Calculated properties

CoPt3Si4 [Pm] was studied in DFT-LDA (remark: doubtful: it includes the strain energy of another functional's geometry), where its formation energy equals -0.72 eV/atom.
Within PET-OMat-S (machine-learned potential), Sc3CoBC3 [Cm] is found to have a formation energy of -0.49 eV/atom.
monoclinic Co3NiSi8 [C2/m, #12] was studied in r2SCAN meta-GGA, where its formation energy equals -0.43 eV/atom.
monoclinic TiNbN2 [C2/m, #12] was studied in PET-OMAD-S (machine-learned potential), where its formation energy equals -1.58 eV/atom.